Formula, Case, Theory, Remark, Result
Br-terminated Si(100)-(2×1) (one Br per dimer atom), "one impact of a neutral 25 eV Ar atom, incident along the normal, on a line that passes 0.93 Å from Br 2.1 Å above the top and 0.70 Å from Si at the top, slab at 0 K", r2SCAN molecular dynamics, "not checked against measurements; one trajectory, not a mean", "number of the slab's bonds left broken (between the atoms that remain, after relaxing) 3; number of new bonds in the slab (between the atoms that remain, after relaxing) 3"
bare Pt(111) surface, "one impact of a neutral 4 eV Xe atom, θ_i = 45° from the normal, impact parameters b_1 = 1.71 Å and b_2 = 0.47 Å (both top-layer Pt), T_s = 0 K", r2SCAN molecular dynamics, "not checked against measurements; one trajectory, not a mean", number of broken bonds remaining in the slab 0.00
bare W(100) surface, "one impact of a neutral 15 eV He atom, incident along the normal, on a line that passes 1.65 Å from W at the top and 1.80 Å from W at the top, slab at 0 K", r2SCAN molecular dynamics, "not checked against measurements; one trajectory, not a mean", number of broken bonds remaining in the slab 0.00